At the r2SCAN+rVV10 with HSE06 band edges level, HfSSe on Mo0.25W0.75Te2 (remark: unreliable, as it has next to no gap) shows a CBO (HfSSe − Mo0.25W0.75Te2) of -1.08 eV.
According to r2SCAN+rVV10 with HSE06 band edges, a bilayer with SrFI on top of HfSe3 has a CBO (SrFI − HfSe3) of 2.84 eV.
At the r2SCAN+rVV10 with HSE06 band edges level, a bilayer with In2Se3-tet on top of HfSe2 shows a CBO (In2Se3-tet − HfSe2) of 0.751 eV.
At the r2SCAN+rVV10 with HSE06 band edges level, a bilayer with ZrS2 on top of PbI2 shows a CBO (ZrS2 − PbI2) of -0.767 eV.
At the r2SCAN+rVV10 with HSE06 band edges level, a bilayer with PtTeSe on top of PtSeTe shows a CBO (PtTeSe − PtSeTe) of -0.555 eV.
At the r2SCAN+rVV10 with HSE06 band edges level, HfNI on Bi2Te3 shows a CBO (HfNI − Bi2Te3) of 1.11 eV.
At the r2SCAN+rVV10 with HSE06 band edges level, a bilayer with PtS2 on top of BiOI shows a CBO (PtS2 − BiOI) of 0.523 eV.
At the r2SCAN+rVV10 with HSE06 band edges level, a bilayer with MoxW1−xTe2 (x = 0.5) on top of HfSe2 shows a CBO (Mo0.5W0.5Te2 − HfSe2) of 1.03 eV.
According to r2SCAN+rVV10 with HSE06 band edges, InSe on Mo0.5W0.5S2 has a CBO (InSe − Mo0.5W0.5S2) of -0.0305 eV.
According to r2SCAN+rVV10 with HSE06 band edges, a bilayer with ScOBr on top of GeI2 has a CBO (ScOBr − GeI2) of 0.292 eV.
According to r2SCAN+rVV10 with HSE06 band edges, a bilayer with phosphorene on top of GaTe has a CBO (phosphorene − GaTe) of -0.239 eV.
According to r2SCAN+rVV10 with HSE06 band edges, a bilayer with InSe on top of ZrNI has a CBO (InSe − ZrNI) of 0.172 eV.